At the r²SCAN level, ScInS2 (space group R3m) shows an enthalpy of formation of -1.50 eV/atom.

According to r²SCAN, Ca₂GeS₃ (space group C2/c, No. 15) has an enthalpy of formation of -1.67 eV/atom.

At the GGA-PBEsol level, Ti₄RuFe₃ (space group I4/mmm, No. 139) (I4/mmm configuration, 42% heteroatomic pairs) shows an enthalpy of formation of -0.53 eV/atom.

At the r²SCAN level, Ba2SnZr3O9 (space group P4/mmm) shows an enthalpy of formation of -3.27 eV/atom.

According to PET-OMat-S (machine-learned potential), CrMnPt₄Al₂ (space group P4mm, No. 99) has an enthalpy of formation of -0.68 eV/atom.

According to HSE, Cs₂KRhF₆ (space group Fm3̄m, No. 225) has an enthalpy of formation of -2.58 eV/atom.

At the PET-OMat-S (machine-learned potential) level, VCo4Ga3 (space group I4/mmm) shows an enthalpy of formation of -0.29 eV/atom.

According to r²SCAN, Mn₂Hg₂S₃Te (space group Pmmm, No. 47) (remark: not the ground state) has an enthalpy of formation of -0.39 eV/atom.

According to GGA-PBEsol, LiHgPS₄ (space group I4̄, No. 82) has an enthalpy of formation of -0.52 eV/atom.

According to r²SCAN, Pb₂Cd₄Se₃Te₃ (space group Cm, No. 8) (remark: doubtful: it includes the strain energy of another functional's geometry) has an enthalpy of formation of -0.50 eV/atom.

According to r²SCAN, Mg₉Te₂SeC₉ (space group P6̄2m, No. 189) has an enthalpy of formation of -0.06 eV/atom.

At the AM05 level, GeSb₂S₄ (space group I4̄m2, No. 119) shows an enthalpy of formation of -0.13 eV/atom.

According to OFR2, Ge₃Si₃C₄ (space group Imm2, No. 44) (remark: doubtful: it includes the strain energy of another functional's geometry) has an enthalpy of formation of 0.30 eV/atom.

According to AM05, Pb₂Zn₅S₅Se₂ (space group R3m, No. 160) (remark: doubtful: it includes the strain energy of another functional's geometry) has an enthalpy of formation of -0.53 eV/atom.

At the DFT-LDA level, WS₃ (space group P1̄, No. 2) (remark: doubtful: it includes the strain energy of another functional's geometry) shows an enthalpy of formation of -0.58 eV/atom.

According to rVV10, ZrTaSnS6 (space group Cm) has an enthalpy of formation of -1.09 eV/atom.